Simulation summary

Within r²SCAN+rVV10, SiMe3Cl adsorbed on Si(111), with one CH3 on each top Si atom (coverage 0.87 per nm², intact) is found to have a closest-contact distance between adsorbate H and surface H atoms not bonded to each other of 2.35 Å.
Within r²SCAN+rVV10, 2,2,6,6-tetramethyl-3,5-heptanedione (enol) adsorbed on amorphous Si3N4 with 4.3 NH2 and 4.3 NH per nm² (non-dissociative adsorption, θ = 0.43 nm⁻²) (remark: one small patch, and a learned potential made the glass; the surface is metastable, as it has a lower form; at best metastable, as a reacted form is lower in r2SCAN+rVV10) is found to have a closest-contact distance between adsorbate H and surface H atoms not bonded to each other of 2.13 Å and a largest Δd(O-H) on adsorption of -0.013 Å.